ScMn4Ga8 in I4/mmm was studied in r²SCAN, where its minimum Mn–Ga interatomic distance equals 2.54 Å and its minimum Sc–Ga interatomic distance equals 2.85 Å.

In₂IrSc in No. 63 was studied in r²SCAN, where its minimum Sc–Ir interatomic distance equals 2.70 Å and its minimum Ir–In interatomic distance equals 2.77 Å.

Within r²SCAN, NbCoNiRu in Pmmm is found to have a minimum Co–Ru interatomic distance of 2.63 Å and a minimum Nb–Ni interatomic distance of 2.63 Å.

BIrRu₂Y in No. 123 was studied in r²SCAN, where its minimum Ir–B interatomic distance equals 2.08 Å, its minimum Ru–B interatomic distance equals 2.10 Å and its minimum Y–Ru interatomic distance equals 2.95 Å.

Within r²SCAN, Ge₉Sb₃Ti₂₀ in No. 6 is found to have a minimum Ti–Ge interatomic distance of 2.54 Å, a d_NN(Ti–Ti) of 2.56 Å and a minimum Ti–Sb interatomic distance of 2.66 Å.

IrMg₈Pd₂ in No. 71 was studied in r²SCAN, where its minimum Mg–Pd interatomic distance equals 2.76 Å and its minimum Mg–Ir interatomic distance equals 2.79 Å.

Within r²SCAN, BaF₈InNa₂ in No. 10 is found to have a d_NN(F–F) of 1.96 Å, a minimum In–F interatomic distance of 2.04 Å, a minimum Na–F interatomic distance of 2.21 Å and a minimum Ba–F interatomic distance of 2.57 Å.

Within r²SCAN, NiRh₂Te₄ in No. 12 is found to have a minimum Rh–Te interatomic distance of 2.63 Å and a minimum Ni–Te interatomic distance of 2.68 Å.

HfMg₄N₈Ta₃ in No. 166 was studied in r²SCAN, where its minimum Ta–N interatomic distance equals 2.16 Å, its minimum Hf–N interatomic distance equals 2.19 Å and its minimum Mg–N interatomic distance equals 2.20 Å.

Within r²SCAN, Al₁₅Au₃Cu₂La₅ in No. 107 is found to have a minimum Cu–Al interatomic distance of 2.42 Å, a minimum Au–Al interatomic distance of 2.51 Å and a minimum La–Al interatomic distance of 3.22 Å.

Within r²SCAN, Li₄P₄Ra₃ in No. 71 is found to have a d_NN(P–P) of 2.26 Å, a minimum Li–P interatomic distance of 2.74 Å, a minimum Li–Ra interatomic distance of 3.29 Å and a minimum Ra–P interatomic distance of 3.33 Å.

CoGaMgNi in No. 216 was studied in r²SCAN, where its minimum Co–Ga interatomic distance equals 2.54 Å, its minimum Mg–Co interatomic distance equals 2.54 Å and its minimum Mg–Ni interatomic distance equals 2.54 Å.

C18H10F2N2O in P-1 was studied in r²SCAN+rVV10, where its minimum C–H interatomic distance equals 1.08 Å, its minimum C–N interatomic distance equals 1.30 Å, its minimum C–F interatomic distance equals 1.34 Å, its minimum C–O interatomic distance equals 1.36 Å and its d_NN(C–C) equals 1.38 Å.

Y3CuAu2 in P-3m1 was studied in r²SCAN, where its minimum Y–Au interatomic distance equals 3.00 Å and its minimum Y–Cu interatomic distance equals 3.04 Å.

Rb2S3 in Cmc21 was studied in r²SCAN+rVV10, where its d_NN(S–S) equals 2.09 Å and its minimum Rb–S interatomic distance equals 3.23 Å.

Within r²SCAN, Al₃Co₂Nb in No. 123 is found to have a minimum Co–Al interatomic distance of 2.44 Å and a d_NN(Nb–Nb) of 2.85 Å.

Within r²SCAN+U, BaZnMn2F8 in P2/m is found to have a minimum Zn–F interatomic distance of 2.02 Å, a minimum Mn–F interatomic distance of 2.07 Å and a minimum Ba–F interatomic distance of 2.54 Å.

InSnP14 in Pnma was studied in r²SCAN, where its d_NN(P–P) equals 2.20 Å, its minimum In–P interatomic distance equals 2.62 Å and its minimum Sn–P interatomic distance equals 2.67 Å.

Within r²SCAN, GaGeY₂ in No. 38 is found to have a minimum Ga–Ge interatomic distance of 2.60 Å, a minimum Y–Ga interatomic distance of 3.01 Å and a minimum Y–Ge interatomic distance of 3.02 Å.

Within r²SCAN+rVV10, Cs3LiNp3S8 in R-3m is found to have a minimum Np–S interatomic distance of 2.68 Å, a minimum Li–S interatomic distance of 2.80 Å and a minimum Cs–S interatomic distance of 3.43 Å.

BiPd₂Zn in No. 123 was studied in r²SCAN, where its minimum Pd–Zn interatomic distance equals 2.65 Å and its minimum Pd–Bi interatomic distance equals 3.06 Å.

LaAcNi2Sb2 in P-3m1 was studied in r²SCAN, where its minimum Ni–Sb interatomic distance equals 2.56 Å, its minimum La–Sb interatomic distance equals 3.31 Å and its minimum Ac–Ni interatomic distance equals 3.40 Å.

Ni9PtGe2 in P4/mmm was studied in r²SCAN, where its minimum Ni–Ge interatomic distance equals 2.49 Å, its d_NN(Ni–Ni) equals 2.49 Å and its minimum Ni–Pt interatomic distance equals 2.53 Å.

Within r²SCAN, Ag₄STe in No. 15 is found to have a minimum Ag–S interatomic distance of 2.56 Å and a minimum Ag–Te interatomic distance of 2.86 Å.

Within r²SCAN+U, FeMgO₄Rh in No. 91 is found to have a minimum Mg–O interatomic distance of 1.98 Å, a minimum Fe–O interatomic distance of 2.03 Å and a minimum Rh–O interatomic distance of 2.05 Å.

Within r²SCAN+U, CuF₅Rb₃ in No. 127 is found to have a minimum Cu–F interatomic distance of 1.87 Å and a minimum Rb–F interatomic distance of 2.71 Å.

Within r²SCAN, Y5As4P in I4/m is found to have a minimum Y–P interatomic distance of 2.86 Å and a minimum Y–As interatomic distance of 2.90 Å.

Within r²SCAN, Ag₂HfIn₂Pd₂Zr in No. 115 is found to have a minimum Hf–Pd interatomic distance of 2.85 Å, a minimum Pd–In interatomic distance of 2.85 Å, a minimum Ag–In interatomic distance of 2.86 Å, a minimum Hf–Ag interatomic distance of 2.86 Å and a minimum Zr–Ag interatomic distance of 2.89 Å.

Ca4Y3ScTe8 in R-3m was studied in r²SCAN+rVV10, where its minimum Sc–Te interatomic distance equals 3.02 Å, its minimum Y–Te interatomic distance equals 3.08 Å and its minimum Ca–Te interatomic distance equals 3.11 Å.

Within r²SCAN, CoRhPd2As2 in P-4m2 is found to have a minimum Co–As interatomic distance of 2.39 Å, a minimum Rh–As interatomic distance of 2.39 Å and a minimum Pd–As interatomic distance of 2.42 Å.

Within r²SCAN, MgTi5 in Cm is found to have a d_NN(Ti–Ti) of 2.78 Å and a d_NN(Mg–Mg) of 2.86 Å.

CrMn6SnN2 in P4/mmm was studied in r²SCAN, where its minimum Cr–N interatomic distance equals 1.98 Å, its minimum Mn–N interatomic distance equals 1.99 Å, its d_NN(Mn–Mn) equals 2.80 Å and its minimum Mn–Sn interatomic distance equals 2.88 Å.